DFT results

According to r2SCAN, a Zn atom (bonded to 4 O; 3.09 Å from the defect) at interstitial H (charge +1; as a hydroxyl; nearest metals Ga at 2.4 Å, Zn at 2.6 Å, Ga at 2.6 Å, Ga at 3.1 Å and Zn at 3.1 Å) in amorphous InGaZnO$_4$ (a-InGaZnO$_4$) (remark: not checked against measurements; a learned potential made the glass; without the cell's charged background, about 0.2 eV higher per unit of positive charge; with the core hole its sign may differ) has an initial-state Zn 1s core-level binding energy shift relative to the Zn average in the defect-free film of 0.20 eV and an initial-state Zn 1s core-level shift (CLS) from the same atom's binding energy in the pristine structure of 0.10 eV.